Calculated properties

formula & system & method & pre-kick mean Hf-O bond length to the surface [angstrom] & bond length d_Hf–Br to the substrate before the impulse [angstrom] & net atomic charge from Bader analysis of the Hf atom about to be kicked [e] & avg. Bader charge (bonded Br neighbors, pre-kick) [e] & avg. Bader charge (bonded O neighbors, pre-kick) [e] \\
\hline
bromine-modified reconstructed m-HfO2(001), with O replaced by 2 Br (0.9 per 100 Å²) & recoil ejection of Hf from the surface, Hf launched straight out along the surface normal, 5×Hf-O + 1×Hf-Br bonds, 1.92 Å under the highest atom, A = 1.06 nm², T = 0 K & DFT (r2SCAN) & 2.08 & 2.81 & 2.54 & -0.65 & -1.27 \\